Computed values

Task: estimate the HSE06 result for a Cr substitutional on Ga (Cr$_{Ga}$) in indium gallium zinc oxide (ZnInGaO$_4$) (R3m, #160) (ordered structure, charge state +1, 2 unpaired electrons).
Answer: Cr–O interatomic distance (3 closest O neighbours) 1.79 Å, stretching force constant between chromium and each of its 3 nearest oxygen atoms 15.2 eV/Å², separation between chromium and its 4th closest neighboring oxygen atom 1.94 Å, Cr–O stretching force constant for the 4th nearest O atom 3.5 eV/Å², separation between chromium and its 5th closest neighboring oxygen atom 1.96 Å and Cr–O stretching force constant for the 5th nearest O atom 3.5 eV/Å²